PBEsol gives Ba2TiNbO6 (barium titanium niobium oxide) in #123 a density of states within about 0.4 eV of the Fermi energy of 0.217 states/eV per atom, a G_Hill of 107.3 GPa, a Hill-averaged Young's modulus of 268.6 GPa, an elastic stiffness constant C11 of 319.6 GPa, an elastic stiffness constant C12 of 114.1 GPa and an elastic stiffness constant C13 of 104.6 GPa.
PBEsol+D3(BJ) predicts that the (010) surface of Cd2ZnS2Se in Imm2 (6.1 Å film) (remark: doubtful: it includes the strain energy of another functional's geometry) has a surface energy per unit area of 0.8 J/m2.
PET-MAD-S 1.6 (machine-learned potential) predicts that the Ta-V-W compound Ta2VW3 in #65 has a bulk modulus K of 196 GPa.
PBE predicts that zincblende GaN has a computed max. energy gap near EF of 1.544 eV and a computed HOMO-LUMO energy gap ΔEHL of 1.544 eV. When GaN (F-43m) is measured, the band gap is 3.23 eV (cubic, 300 K).